{"compound": "AlMo₈", "space_group": "I4/mmm, tetragonal", "method": "PET-OMat-S (machine-learned potential)", "remark": "without LO-TO splitting", "highest phonon wavenumber at q = 0 (without LO–TO splitting) [cm-1]": 309}
{"compound": "Bi₄Sc₄Se₈TeS₃", "space_group": "Pm, monoclinic", "method": "PET-MAD-S 1.6+D3(BJ) (machine-learned potential)", "remark": "without LO-TO splitting", "highest phonon wavenumber at q = 0 (without LO–TO splitting) [cm-1]": 302}
{"compound": "PdCuGa₂", "space_group": "P4/mmm, tetragonal", "method": "HSE03", "remark": "without LO-TO splitting", "highest phonon wavenumber at q = 0 (without LO–TO splitting) [cm-1]": 197}
{"compound": "Cs₃SO₄F", "space_group": "P4̄3m, cubic", "method": "SevenNet-l3i5 (machine-learned potential)", "remark": "without LO-TO splitting", "highest phonon wavenumber at q = 0 (without LO–TO splitting) [cm-1]": 1015}
{"compound": "Pd₂AgSn", "space_group": "P4/mmm, tetragonal", "method": "MACE-MPA-0 (machine-learned potential)", "remark": "without LO-TO splitting", "highest phonon wavenumber at q = 0 (without LO–TO splitting) [cm-1]": 160}
{"compound": "Ru₃Ir₂Cu₂", "space_group": "R3̄m, rhombohedral", "method": "MACE-MPA-0 (machine-learned potential)", "remark": "without LO-TO splitting", "highest phonon wavenumber at q = 0 (without LO–TO splitting) [cm-1]": 213}
{"compound": "Ta₆PdAu", "space_group": "P4/mmm, tetragonal", "method": "EAM (force field)", "remark": "without LO-TO splitting", "highest phonon wavenumber at q = 0 (without LO–TO splitting) [cm-1]": 152}
{"compound": "C₁₈H₁₄N₂O₂Se₂", "space_group": "P2₁/c, monoclinic", "method": "SevenNet-0+D3(BJ) (machine-learned potential)", "remark": "without LO-TO splitting", "highest phonon wavenumber at q = 0 (without LO–TO splitting) [cm-1]": 3174}
{"compound": "LiTi₂C", "space_group": "R3̄m, rhombohedral", "method": "PET-OMat-S (machine-learned potential)", "remark": "without LO-TO splitting", "highest phonon wavenumber at q = 0 (without LO–TO splitting) [cm-1]": 652}
{"compound": "Zr₂FeZn₃", "space_group": "P6₃/mmc, hexagonal", "method": "DFT (PBEsol)", "remark": "without LO-TO splitting", "highest phonon wavenumber at q = 0 (without LO–TO splitting) [cm-1]": 302}
{"compound": "PbSrSc₄O₈", "space_group": "P3̄1m, trigonal", "method": "MACE-MPA-0 (machine-learned potential)", "remark": "without LO-TO splitting", "highest phonon wavenumber at q = 0 (without LO–TO splitting) [cm-1]": 781}
{"compound": "La₃RhZn₃Sn₂", "space_group": "P6̄2m, hexagonal", "method": "PET-MAD-S 1.6 (machine-learned potential)", "remark": "without LO-TO splitting", "highest phonon wavenumber at q = 0 (without LO–TO splitting) [cm-1]": 157}
{"compound": "Na5Co2S4Br", "space_group": "I4mm", "method": "PET-OMat-S (machine-learned potential)", "remark": "without LO-TO splitting", "highest phonon wavenumber at q = 0 (without LO–TO splitting) [cm-1]": 284}
{"compound": "Y₄PdAu₂Zn", "space_group": "R3̄m, rhombohedral", "method": "MACE-MPA-0 (machine-learned potential)", "remark": "without LO-TO splitting", "highest phonon wavenumber at q = 0 (without LO–TO splitting) [cm-1]": 135}
{"compound": "LuInSn₂", "space_group": "P4/nmm, tetragonal", "method": "PET-OMAD-S (machine-learned potential)", "remark": "without LO-TO splitting", "highest phonon wavenumber at q = 0 (without LO–TO splitting) [cm-1]": 140}
{"compound": "NaIn₃As₂S₂", "space_group": "P4̄m2, tetragonal", "method": "BEEF-vdW", "remark": "doubtful: the result may have an error that comes from the set-up or the analysis; without LO-TO splitting", "highest phonon wavenumber at q = 0 (without LO–TO splitting) [cm-1]": 276}
{"compound": "Nb₄Mn₄Ni₄GaSi₃", "space_group": "P4̄3m, cubic", "method": "DFT (PBEsol)", "remark": "without LO-TO splitting", "highest phonon wavenumber at q = 0 (without LO–TO splitting) [cm-1]": 312}
{"compound": "PtIrCu₂Al₂", "space_group": "Fmm2, orthorhombic", "method": "PET-OMat-S (machine-learned potential)", "remark": "without LO-TO splitting", "highest phonon wavenumber at q = 0 (without LO–TO splitting) [cm-1]": 393}
{"compound": "Mg₅Pt₃", "space_group": "Cmmm, orthorhombic", "method": "PET-MAD-S 1.6 (machine-learned potential)", "remark": "without LO-TO splitting", "highest phonon wavenumber at q = 0 (without LO–TO splitting) [cm-1]": 390}
{"compound": "MgHf3N", "space_group": "Pm-3m", "method": "DFT-LDA", "remark": "without LO-TO splitting", "highest phonon wavenumber at q = 0 (without LO–TO splitting) [cm-1]": 573}
{"compound": "Ni₇Sb", "space_group": "P6̄m2, hexagonal", "method": "SevenNet-0 (machine-learned potential)", "remark": "without LO-TO splitting", "highest phonon wavenumber at q = 0 (without LO–TO splitting) [cm-1]": 257}
{"compound": "Na₂MgCuF₆", "space_group": "R3, rhombohedral", "method": "SevenNet-0 (machine-learned potential)", "remark": "without LO-TO splitting", "highest phonon wavenumber at q = 0 (without LO–TO splitting) [cm-1]": 452}
{"compound": "Nb₁₀Ga₇", "space_group": "P3̄1m, trigonal", "method": "DFT (PBEsol)", "remark": "without LO-TO splitting", "highest phonon wavenumber at q = 0 (without LO–TO splitting) [cm-1]": 305}
{"compound": "TiV₂TaC₄", "space_group": "P2/m, monoclinic", "method": "PET-OMat-S (machine-learned potential)", "remark": "without LO-TO splitting", "highest phonon wavenumber at q = 0 (without LO–TO splitting) [cm-1]": 720}